{"formula": "Mg2Zn3S2Se3", "sg": "R3m", "xc": "HISS", "theoretical band gap [eV]": 3.2}
{"formula": "MoMnFeAl", "sg": "P4mm", "xc": "PBEsol", "volume [Å³ per atom]": 12}
{"formula": "Nb", "sg": "Im-3m", "case": "+2% biaxial strain in the (001) plane, other dimensions held", "xc": "MS2", "theoretical band gap [eV]": 0.0, "experiment": "unstrained Nb (Im-3m): band gap 0 eV (a metal, no gap)"}
{"formula": "Mn-Pd-Pt-Ni compound Mn3PdPt2Ni6", "sg": "C2/m", "xc": "HSE06", "remark": "doubtful: the cell isn't fully relaxed", "formation energy [eV per atom]": -0.4}
{"formula": "Al3PAs2", "sg": "I-4m2", "case": "at 1 GPa", "xc": "HSE06", "theoretical band gap [eV]": 2.1}
{"formula": "Cs2VOF5", "sg": "I4mm", "xc": "HSE06+BSE", "binding energy of the lowest direct exciton [eV]": 3.995, "energy of the lowest bright exciton [eV]": 2.664}
{"formula": "Mn4HgSeTe4", "sg": "I-4", "case": "on the lattice of Cd4HgSeTe4", "xc": "MS0", "largest spin moment on one atom [μB]": 4.526}
{"formula": "MgScTi", "sg": "P4/nmm", "case": "on the lattice of MgScZr", "xc": "r²SCAN", "resistivity times mean free path, ρλ (along c) [10⁻¹⁶ Ω m²]": 33.76}
{"formula": "rhombohedral alite (tricalcium silicate)", "case": "-1.2% biaxial strain in the (10-10) plane", "xc": "PBEsol", "lowest optical phonon at the zone centre (negative if imaginary) [cm⁻¹]": 62.60}
{"formula": "LaCo2SiAs", "sg": "I4mm", "xc": "r²SCAN+SOC", "density of states within about 0.2 eV of the Fermi level [states/eV per atom]": 0.506, "largest spin moment on one atom [μB]": 0.905, "largest orbital moment on one atom, in size [μB]": 0.034}
{"formula": "Zr2Ir", "sg": "I4/mcm", "xc": "AM05", "formation energy [eV per atom]": -0.7}
{"formula": "Li2Cd2PSb", "sg": "R3m", "xc": "LDA", "formation energy [eV per atom]": -0.4}